Simulation summary

crystal, system, method, remark, F 1s core-level shift (CLS) from the line of F bound to Si in gas-phase SiF4 [eV], "F 1s CLS in the initial-state approximation, relative to F bonded to Si in isolated SiF4 molecules [eV]", final-state relaxation contribution to the F 1s chemical shift from fluorine bonded to silicon in the free SiF4 molecule [eV]
hydroxylated monoclinic HfO2(001) surface (7.6 bridging OH/nm²), "F atom (bonded to Si; F-Si 1.59 Å; one of 2 alike) of intact adsorbed SiF4, coverage 0.95 per nm²", r2SCAN ΔSCF on r2SCAN+rVV10 geometries, not checked against measurements, -3.31, -1.84, -1.47